Computed values

Within r2SCAN, Mo$_{6}$NiZn$_{3}$N$_{2}$ (P1, #1) is found to have an E$_{form}$ of -0.17 eV per atom.
Within PBEsol, HfAl2Ge (I4/mmm) is found to have a magnetization M of 0.00 μB per atom.
Ca2PtN (Cmcm) was studied in a learned potential, on a structure that the potential relaxed and DFT didn't, where its volume of the MLFF-optimized structure without DFT optimization equals 19.11 A^3/atom, its MLIP formation energy (MLIP-relaxed structure, no DFT relaxation) equals -0.641 eV per atom and its MLP-predicted formation energy with respect to competing phases for a structure relaxed by the MLP only, without DFT equals 219 meV/atom.
CdBe$_{4}$Te$_{5}$ (I$\bar{4}$m2, #119) was studied in the study of doping limits (r2SCAN+rVV10, against HSE06's band edges), where its CBM energy minus n-type Fermi-level pinning energy equals 1.00 eV, its VBM-referenced Fermi energy at the hole-doping limit equals -0.83 eV and its lower of the n-type and p-type doping limits equals -0.83 eV.
Na$_{5}$TaWS$_{8}$ (P$\bar{4}$, #81) was studied in r2SCAN, where its E$_{form}$ equals -1.17 eV per atom.
Within G0W0@r2SCAN, MgSi$_{5}$P$_{2}$ (P$\bar{4}$m2, #115) is found to have a computed E$_{g}$^dir (G0W0+SOC) of 1.12 eV and a computed energy of the minimum direct gap above E$_{g}$ in G₀W₀ with SO coupling of 0.00 eV.
Within r2SCAN+rVV10, NaPtSc6I12 (R-3) is found to have a computed energy band gap of 0.24 eV.
Within r2SCAN, the CaInTe$_{2}$(001) surface (P4/mmm, #123) is found to have a non-dissociative H$_{2}$O adsorption energy with the r2SCAN functional of -0.71 eV.